{"formula": "Gd2O3", "sg": "P-3m1", "case": "on the lattice of La2O3", "xc": "DFT (r2SCAN)", "net magnetization [μB/atom]": 2.80}
{"formula": "MoSeO₄", "sg": "P2/m, No. 10", "case": "at 7.5 GPa", "xc": "DFT (r2SCAN)", "net magnetization [μB/atom]": 0.00}
{"formula": "Ni", "sg": "I4/mmm, No. 139", "xc": "WC", "net magnetization [μB/atom]": 0.58, "expt.": "Ni (fcc, Fm-3m): saturation moment per atom = 0.61 μB (0 K)"}
{"formula": "CrVO₃", "sg": "R32, No. 155", "xc": "DFT (PBE)", "remark": "not the ground state", "net magnetization [μB/atom]": 0.00}
{"formula": "Co", "sg": "Fm-3m", "xc": "DFT (r2SCAN)", "net magnetization [μB/atom]": 1.86, "expt.": "saturation moment per atom = 1.7 μB (close-packed cubic)"}
{"formula": "MnMg₇", "sg": "Fm3̄m, No. 225", "xc": "r2SCAN+rVV10", "remark": "not the ground state", "net magnetization [μB/atom]": 0.53}
{"formula": "VTiO₄", "sg": "Cmmm, No. 65", "xc": "BLYP", "net magnetization [μB/atom]": 0.17}
{"formula": "PtVSi", "sg": "F4̄3m, No. 216", "xc": "PW91", "net magnetization [μB/atom]": 0.33}
{"formula": "Sn₄Ir₃Fe", "sg": "R3, No. 146", "xc": "BLYP", "remark": "not the ground state", "net magnetization [μB/atom]": 0.16}
{"formula": "Sn₂Ni₉Eu", "sg": "P4/mbm, No. 127", "xc": "PBE+U", "net magnetization [μB/atom]": 0.49}
{"formula": "LiNd2AgP4", "sg": "P-4m2", "case": "on the lattice of LiNd2AgAs4", "xc": "DFT (PBE)", "net magnetization [μB/atom]": 0.75}
{"formula": "NbMoO5", "sg": "Amm2", "case": "-2.25% biaxial strain in the (001) plane", "xc": "DFT (PBE)", "remark": "doubtful", "net magnetization [μB/atom]": 0.03}